SrNi<sub>2</sub>P<sub>4</sub> in Fddd, r2SCAN structure, axes a < b < c by LAK → ρ₀λ product along a (constant mean free path approximation) 28.4 ×10⁻¹⁶ Ω m², ρλ along the b axis at constant λ 18.4 ×10⁻¹⁶ Ω m², c-axis ρ₀λ figure of merit in the constant-mean-free-path approximation 35.3 ×10⁻¹⁶ Ω m², resistivity scaling figure of merit ρλ (constant-λ approximation, from orientation-averaged σ) 25.4 ×10⁻¹⁶ Ω m²
HCOOH(ads) on clean Mo(110), coverage 0.89 per nm², intact by r2SCAN+rVV10 (remark: this method missed its lab check) → binding energy to the surface (negative if bound) -1.93 eV
Pt 4-atom cluster supported on TiN(111) with a complete O layer occupying the next layer of N sites by r2SCAN+rVV10 (remark: an idealized termination; this method missed its lab check; reactions weren't searched for, so a lower one may exist) → energy of the surface-bond-breaking configuration relative to the lowest-energy intact configuration -0.71 eV
amorphous InGaZnO4, H atom (neighbours Ga at 1.79 Å (which has 4 O), Zn at 1.88 Å (3 O); nearest O at 2.63 and 2.64 Å) at an O vacancy holding one H (charge +1; as H on metal; the missing O was bonded to 1 In, 2 Ga and 1 Zn; nearest metals Ga at 1.9 Å, Zn at 2.1 Å, In at 2.3 Å, Ga at 2.5 Å and Ga at 2.9 Å) by HSE06 on r2SCAN geometries (remark: such values missed their lab check, which had only other elements; a learned potential made the glass) → ²H quadrupole coupling constant C_Q 0.040 MHz, quadrupolar asymmetry parameter η<sub>Q</sub> 0.41
wurtzite GaN in P63mc, vacancy of Ga, charge -1, spin 1, about Cs symmetry, nucleus: Ga with 4 N at 1.86 to 1.97 Å, 3.87 Å from the atom with the most spin by r2SCAN on HSE06 geometries (remark: the isotropic part lacks core polarization; in a test radical the isotropic part was over 25% off the all-electron value) → Fermi contact term for ⁶⁹Ga -12.1 MHz, axial hyperfine coupling constant b of ⁶⁹Ga (with A∥ = a + 2b) 0.16 MHz
Mg substituting for Al at the Σ5 (210)[001] symmetric tilt grain boundary in L12 Al<sub>3</sub>Sc, 0.89 solute atoms per nm² by LAK + Landauer transport (remark: the same calculation in r2SCAN missed its lab check on pure metals' clean boundaries; may not be converged) → RA_doped − RA_clean 0.11 fΩ m², area-normalized resistance 1.67 fΩ m², electron reflection coefficient R (mean) 49.0 %, G/A (Landauer) 0.2932 ×10¹⁵ S/m²
the gas-phase dissociative ionization e⁻ + c-C4HF7 → c-C4F7 + H⁺ + 2 e⁻, parent molecule: heptafluorocyclobutane by r2SCAN-D4//ωB97X-D3(BJ) → thermodynamic threshold (T = 0 K) 17.56 eV
gas-phase electron-impact dissociative ionization e + SiHFI → SiHI⁺ + F + 2e by CCSD(T)//ωB97X-D3(BJ) (remark: not checked against measurements) → thermodynamic threshold (T = 0 K) 13.79 eV